| Compound | Method | Remark | Result |
|---|---|---|---|
| Pm-3m TbZn(100) on Fm-3m Cu(100), fit 3 | r²SCAN+rVV10 | - | interfacial work of separation 3.42 J m-2; shortest interfacial contact distance 2.42 angstrom; ΔΦ (TbZn relative to Cu) -0.282 eV |
| KHoS2(0001) deposited on MoSe2(0001), coincidence cell 2 | r²SCAN+rVV10 | - | interfacial work of separation 0.306 J m-2; shortest interfacial contact distance 3.27 angstrom; interfacial dipole -2.85 eV |
| PdSeS bilayer | r²SCAN+rVV10 | this method failed a lab check: work of separation | work of adhesion 0.407 J m-2 |
| Cu6Sn5(100) deposited on Ta2C(01-11) | r²SCAN+rVV10 | - | interfacial work of separation 2.69 J m-2; shortest interfacial contact distance 2.02 angstrom; ΔΦ (Cu6Sn5 relative to Ta2C) -0.0421 eV |
| Na2PtO2(001) deposited on CaCl2(110) | r²SCAN+rVV10 | - | interfacial work of separation 0.542 J m-2; shortest interfacial contact distance 2.30 angstrom; interfacial dipole -2.28 eV |
| AlF3(11-20) deposited on TeO3(11-20), coincidence cell 2 | r²SCAN+rVV10 | - | interfacial work of separation 2.23 J m-2; shortest interfacial contact distance 1.82 angstrom; interfacial dipole 1.07 eV |
| Y5Ge3(0001) deposited on Y5Si3(0001) | r²SCAN+rVV10 | - | interfacial work of separation 2.78 J m-2; shortest interfacial contact distance 3.03 angstrom; ΔΦ (Y5Ge3 relative to Y5Si3) -1.25 eV |
| Cu2GeTe3(010) deposited on KH(100) | r²SCAN+rVV10 | this method failed a lab check: work of separation | interfacial work of separation 0.335 J m-2 |
| CuS2(100) deposited on BaHfN2(001) | r²SCAN+rVV10 | this method failed a lab check: work of separation | interfacial work of separation 0.835 J m-2 |
| Er(0001) deposited on SrS(100) | r²SCAN+rVV10 | this method failed a lab check: work of separation | interfacial work of separation 1.05 J m-2 |
| Cmcm ScGe(001) on I4/mcm CoSn2(101) | r²SCAN+rVV10 | - | interfacial work of separation 1.51 J m-2; shortest interfacial contact distance 2.31 angstrom; ΔΦ (ScGe relative to CoSn2) -0.717 eV |
| PaIr3(110) deposited on Fe3Si(110) | r²SCAN+rVV10 | - | interfacial work of separation 4.98 J m-2; shortest interfacial contact distance 2.49 angstrom; ΔΦ (PaIr3 relative to Fe3Si) -0.274 eV |